Calculated properties

abstraction (PhEt)Ru(C4H6) + O → Ru(cyclo[C(CH₂CH₂)CHCHCHCHCH])(CH₂CHCHCH₂) + OH in the gas phase, PhEt: ethylbenzene by ωB97X-D3(BJ) => first reactant's reacting C–H bond length 1.10 Å, Mayer bond order of the first reactant's reacting carbon–hydrogen bond 0.97, Hirshfeld atomic charge on ruthenium in reactant 1 0.32 e, partial charge on the reacting carbon atom of the first reactant (Hirshfeld) -0.12 e
α-cristobalite SiO₂(101) with a single-silanol density of 4.9 nm⁻², band of the antisymmetric Ru-C stretch of C bonded to O and Ru (mixed with the torsion of OH bonded to Si; one mode per cell) at the reacting site after the step Ru(chd)(CO)3 → Ru(chd)(CO)2* + CO (chd = 1,3-cyclohexadiene), 1.6 nm² supercell by r²SCAN+rVV10 (remark: such values missed their lab check in r2SCAN+rVV10; the product may have lower forms) => harmonic wavenumber 508 1/cm
HZO (Pc, No. 7), V(Zr)–V(O) complex, on the O sublattice with 1 Hf and 2 Zr neighbours, average bond length 2.11 Å, total magnetization 0 μB for q = 0 and 1 μB for q = -1 by DFT-r2SCAN (remark: one charge is never the lowest (negative U); this method missed its lab check) => (0/-) charge transition level above the VBM 0.65 eV, (0/-) charge transition level below the CBM 3.82 eV
subsurface interstitial F under the Ru(10-10) surface, the most weakly bound atom of an adsorbed layer of 10.1 F atoms/nm² (7 per cell), with the others left on the surface, most stable site 2.15 to 4.3 Å deep by rev-vdW-DF2 => maximum host-atom displacement induced by all F atoms in the cell 0.67 Å, substrate deformation energy per supercell caused by all its F atoms 3.44 eV
reaction NiCp(NO)* → Ni(Cp)* + NO* on Si-terminated NiSi2(111) precovered with 5.2 I per nm², 1.15 nm² surface supercell by harmonic transition-state theory on optB88-vdW//rev-vdW-DF2 (remark: the same calculation in rev-vdW-DF2 missed its lab check on clean surfaces' barriers; may be too fast, as any rise to the separated fragments isn't counted) => log10 of the reactive uptake coefficient at 300 °C, excluding site blocking by the layer -1.9
the second transition state in the aqueous oxidation of the Si-Si bond of SiH(OH)2-SiH3 (a cluster model of silicon) by ClO⁻, 3 further explicit waters, etchant at 1 mol/L, multistep oxidation; at this point: Si-O forms, Si-Si breaks and O-Cl breaks by ωB97M-V/SMD//B3LYP-D4 => Wiberg bond order (WBO) of the silicon–silicon bond to the leaving group 0.71, intrinsic atomic orbital (IAO) charge on the Si center 1.32 e, IAO partial charge of the leaving silicon atom 0.30 e
bare amorphous Al2O3, ligand transfer O* + NbCl5 → O-NbCl4* + Cl*, which hands Cl to a top Al atom (originally bonded to 3 O), 1.11 nm² cell by RPBE//r²SCAN+rVV10 (remark: not checked against measurements; a higher saddle may lie on the way; a ligand has nearly transferred in the adsorbed state; one patch of a glass that a learned potential made) => intrinsic activation energy (relative to the adsorbed reactant) 0.98 eV
PZT 50/50 (R3m, No. 160), Ru(Zr) by r²SCAN with HSE06 band edges => maximum stable charge state 4 e
Mo(110)-(2×1)-O (θ = 1/2, 3-fold hollow sites), C atom (bonded to 2 H, O and C; C-O 1.44 Å, C-C 1.51 Å; one of 2 alike) of intact adsorbed Si(OEt)4, θ = 0.89 nm⁻² by r²SCAN ΔSCF on r²SCAN+rVV10 geometries (remark: its lab check passed, but had no case like this; at best metastable, as a reacted form is lower; the hole is probably overscreened in this small cell) => C 1s binding energy (referenced to the Fermi level, calibrated to one measured line) 286.85 eV
HCOO(ads) on Ir(211) with an initial EtCp coverage of 1.6 per nm², 1.82 nm² surface supercell by rev-vdW-DF2 (remark: this method missed its lab check on clean surfaces; the clean surface's cell may differ in width) => change in adsorption energy relative to the clean surface (positive = weaker binding) 0.02 eV
tungsten carbide (P6̄m2, No. 187), S bound to the W vacancy by RPBE on rescaled r²SCAN geometries (remark: not checked against measurements) => log10 of the vacancy-to-host-atom ratio at which half of the sulfur is trapped at 100 °C -72.1, log10 of the vacancy-to-host-atom ratio at which half of the sulfur is trapped at 400 °C -40.2, log10 of the vacancy-to-host-atom ratio at which half of the sulfur is trapped at 800 °C -25.4
gaseous Al(acac)2, name: bis(acetylacetonato)aluminium by G0W0@ωB97X-D3(BJ)//ωB97X-D3(BJ) (remark: not checked against measurements) => negative of the energy of occupied level 1 relative to vacuum, counted from the highest, degenerate levels grouped 5.1 eV, negative of the energy of occupied level 2 relative to vacuum, counted from the highest, degenerate levels grouped 8.2 eV, negative of the energy of occupied level 3 relative to vacuum, counted from the highest, degenerate levels grouped 8.7 eV, negative of the energy of occupied level 4 relative to vacuum, counted from the highest, degenerate levels grouped 9.9 eV, negative of the energy of occupied level 5 relative to vacuum, counted from the highest, degenerate levels grouped 10.0 eV, negative of the energy of occupied level 6 relative to vacuum, counted from the highest, degenerate levels grouped 10.1 eV
amorphous ternary oxide containing gallium and zinc in a mole ratio of 2 to 1, O atom (of a hydroxyl; neighbours Ga at 1.93 Å (which has 4 O), Ga at 1.95 Å (4 O); H at 0.973 Å; 0.97 Å from the defect) at an O vacancy with two H 3.4 and 5.8 Å away (charge +2; as one H on metal and a hydroxyl; the missing O was bonded to 2 Ga and 1 Zn; the metals nearest to the vacant site are Ga at 1.7 Å, Ga at 2.0 Å, Zn at 2.2 Å, Ga at 3.3 Å and Zn at 3.4 Å) by LAK ΔSCF on r²SCAN geometries (remark: a learned potential made the glass; includes a lasting rearrangement of the glass; without the cell's charged background, about 0.2 eV higher per unit of positive charge) => O 1s XPS binding energy shift vs. the mean over O atoms in the defect-free film 2.31 eV
Ni(111) with an adatom, reaction Ni* + 4 PF3(g) → Ni(PF3)4(g) at the added Ni atom (originally bonded to 3 Ni), 1.30 nm² cell by r²SCAN+rVV10 (remark: not checked against measurements) => overall reaction energy per removed atom -3.97 eV
monoclinic zirconia, Sc(Zr)–Ge(Zr) complex, charge 0, spin 1/2, about C1 symmetry, nucleus: Zr with 7 O at 2.08 to 2.22 Å, 3.17 Å from the atom with the most spin by DFT-HSE06 (remark: a lower, rearranged state exists; the isotropic part is numerically unsure by about 3 MHz; the isotropic part lacks core polarization) => a_iso(⁹¹Zr) 5.45 MHz
acetylacetone (enol) adsorbed on bare diamond(100), with symmetric dimers (2×1), intact molecule, surface coverage 0.99 nm^-2 by r²SCAN+rVV10 (remark: at best metastable, as a reacted form is lower in r2SCAN+rVV10) => shortest bond from adsorbate C to surface C 1.56 Å, length of the shortest adsorbate-to-surface O-C bond 1.43 Å